Simulation summary

crystal, symmetry, method, E_form [eV per atom]
Tl3TaS4, I-43m, rev-vdW-DF2, -0.71